DFT results

At the r²SCAN level, CuAgAuAl [F-43m] shows an electrons per atom (filled shells, Cu 3d) of 9.8, a band centre from the Fermi level (filled shells, Cu 3d) of -2.80 eV, an electrons per atom (filled shells, Ag 4d) of 9.8, a band centre from the Fermi level (filled shells, Ag 4d) of -5.72 eV, an electrons per atom (filled shells, Au 5d) of 9.6 and a band centre from the Fermi level (filled shells, Au 5d) of -5.56 eV.
At the r2SCAN+rVV10 level, La6AsP2Te3 [C2/m] shows a states at the Fermi level per eV per atom of its element (La 5d) of 0.66, a states at the Fermi level per eV per atom of its element (La 4f) of 0.090, a states at the Fermi level per eV per atom of its element (As 4s) of 0.002, a states at the Fermi level per eV per atom of its element (As 4p) of 0.067, a states at the Fermi level per eV per atom of its element (P 3p) of 0.052 and a states at the Fermi level per eV per atom of its element (Te 5s) of 0.002.